Computed values

| formula | symmetry | case | functional | remark | result |
|---|---|---|---|---|---|
| fluorinated m-HfO2(-111) slab with F coverage of 18.3 nm⁻² | - | one impact of a neutral 50 eV Ar atom, incident along the normal, aimed at a point 0.1 Å from the middle of the widest gap between the top atoms, on a line that passes 1.73 Å from F 1.0 Å above the top and 1.85 Å from F 0.3 Å above the top, slab at 0 K | r2SCAN molecular dynamics | the total energy wasn't well conserved; one trajectory, not a mean | highest recoil energy among the slab's oxygen atoms 1.20 eV; highest recoil energy among the slab's hafnium atoms 16.96 eV |
| alpha-quartz silica | P3221, trigonal | tin–lithium defect pair (Sn_Si–Li_i), charge 0, spin 1/2, about C1 symmetry, nucleus: Sn with 4 O at 1.96 to 2.11 Å, part of the defect and with the most spin | HSE06 | the isotropic part lacks core polarization | smallest-magnitude principal value of the ¹¹⁹Sn hyperfine tensor -15270 MHz; intermediate-magnitude principal value of the ¹¹⁹Sn hyperfine tensor -15285 MHz; largest-magnitude ¹¹⁹Sn A-tensor principal component -15914 MHz |